Computed values

With DFT-HSE06, we obtain for Zn2GaAl2 (I4/mmm) an enthalpy of formation of 0.1 eV/atom.
Calculations on NaTlSe3 (Cm) with DFT-r2SCAN (remark: doubtful: it relaxed to a cell whose proportions differ from the given one's by over 8%) yield an εs of 20.
With HISS, we obtain for Zr2ZnAl3 (R-3m) a lowest optical-branch frequency at the BZ center (negative for an imaginary mode) of 133.6 1/cm.
Calculations on Ga2Al3As5 (R3m) (at the lattice parameters of Ga2Al3P5) with r2SCAN0 yield a computed minimum direct energy gap of 3.550 eV.
Calculations on Sc4Al2CN (P-3m1) (at the lattice parameters of Sc4Ga2CN) with DFT-HSE06 yield a computed energy gap of 0.0 eV.
With DFT-r2SCAN, we obtain for BaMgS2O8 (R-3) (+2.4% biaxial strain parallel to (10-10)) an average volume per atom of 13 Å³ per atom.
With DFT-PBEsol, we obtain for PtPdAgSi (P4mm) a near-Fermi-level density of states (DOS, window half-width ≈ 0.2 eV) of 0.284 states/eV per atom, a Fermi-surface average of vF of 7.136 10⁵ m/s, a Hill shear modulus of 46.93 GPa, a Hill Young's modulus EH of 129.1 GPa, a C11 of 240.9 GPa and a C12 of 158.3 GPa.
Calculations on Cs2H2FCl3 (Fmm2) (uniaxially strained by +2.4% along [100]) with DFT-PBEsol yield an average volume per atom of 28 Å³ per atom.